Computed values

- gallium zinc oxide (amorphous, 1 Ga per 1 Zn), Ga atom (bonded to 5 O; to 4 O without the defect; 3.56 Å from the defect) at interstitial H (charge -1; as H on metal; nearest metals Zn at 1.6 Å, Zn at 1.7 Å, Ga at 2.8 Å, Ga at 3.3 Å and Zn at 3.4 Å): LAK on r2SCAN geometries (remark: such values missed their lab check; a learned potential made the glass; usually not the lowest form at this charge; includes a lasting rearrangement of the glass) C_Q(⁷¹Ga) -10.2 MHz
- amorphous oxide with a metal composition of In:Ga:Zn = 2:3:1, Ga atom (bonded to 4 O; to 5 O without the defect; 2.66 Å from the defect) at an O vacancy holding two H (charge +2; as one H on metal and a hydroxyl; the missing O was bonded to 2 In and 2 Ga; nearest metals Ga at 1.9 Å, Ga at 2.4 Å, In at 2.5 Å, In at 3.0 Å and In at 3.4 Å): DFT-r2SCAN (remark: such values missed their lab check; a learned potential made the glass) C_Q(⁷¹Ga) -12.7 MHz, EFG tensor asymmetry 0.68
- amorphous Ga-Zn oxide (Ga:Zn = 2:1), Ga atom (bonded to 5 O at 1.91 to 2.02 Å), defect-free, quenched sample 6: DFT-r2SCAN (remark: such values missed their lab check; a learned potential made the glass) C_Q(⁷¹Ga) 25.0 MHz, EFG tensor asymmetry 0.17